First-principles data

1. Ba₄Zn₂BiSb₃ (space group Cm): vdW-DF-cx (remark: doubtful: it includes the strain energy of another functional's geometry) E_f -0.87 eV per atom
2. ZrTi₂Te₄ (space group C2/m): GAM (remark: doubtful: it includes the strain energy of another functional's geometry) E_f -0.26 eV per atom
3. Ti₃V₂Al (space group Cmmm): HSE06 (remark: doubtful: it relaxed to a cell whose proportions differ from the given one's by over 8%) E_f -0.08 eV per atom
4. CrRu₆Pd₂ (space group Immm): MS-B86bl (remark: doubtful: it includes the strain energy of another functional's geometry) E_f 0.14 eV per atom
5. Sc₆PtCu₅ (space group Cmmm): r2SCAN+SOC (remark: doubtful: it includes the strain energy of another functional's geometry) E_f -0.48 eV per atom
6. Ag₄Au₄Ga₂Sb (space group C2/m): LDA E_f -0.06 eV per atom
7. Cd₃Zn₂Se₃TeS (space group Cm): PBEsol E_f -0.55 eV per atom
8. CaTlInPbBr₆ (space group R3): r2SCAN E_f -1.46 eV per atom
9. CoAuCuSn₃ (space group P3̄m1): OFR2 (remark: doubtful: it includes the strain energy of another functional's geometry) E_f -0.09 eV per atom
10. Co₃AgCu₂ (space group P3m1): r2SCAN E_f 0.22 eV per atom
11. V₄C₃Si (space group P6₃/mmc): rSCAN (remark: doubtful: it includes the strain energy of another functional's geometry) E_f -0.60 eV per atom
12. Sc₂Pd₄ZnIn (space group R3̄m): r2SCAN E_f -0.85 eV per atom
13. Hf₃RhCu₂ (space group P4/mmm): HSE06 (remark: doubtful: it includes the strain energy of another functional's geometry) E_f -0.36 eV per atom
14. Fe₅Ni₃Ir₃Ga (space group C2): PBEsol E_f -0.09 eV per atom
15. Fe3Co3Ni2 (space group R-3m): PBEsol E_f 0.05 eV per atom
16. NbCo₂Cu (space group Fm3̄m): vdW-DF2 (remark: doubtful: it includes the strain energy of another functional's geometry) E_f 0.02 eV per atom
17. AgBC₄P₂N₂ (space group Cmm2): r2SCAN E_f 0.56 eV per atom
18. VCo2Si3 (space group R3m): HSE06 (remark: doubtful: it includes the strain energy of another functional's geometry) E_f -0.32 eV per atom
19. Ca₅Ge₃O₁₁ (space group P1̄): HSE06 E_f -2.57 eV per atom
20. Ba₂P (space group Fd3̄m): MS-PBEl (remark: doubtful: it includes the strain energy of another functional's geometry) E_f -0.95 eV per atom
21. Pb₂SnSTe₂ (space group P3̄m1): PBEsol E_f -0.39 eV per atom
22. BaSrSnBiO₆ (space group F4̄3m): MACE-MPA-0 (machine-learned potential) E_f -2.11 eV per atom
23. Pd₅AuInSb (space group Amm2): r2SCAN E_f -0.39 eV per atom
24. CsRbCuAuCl₆ (space group I4̄m2): r2SCAN E_f -1.31 eV per atom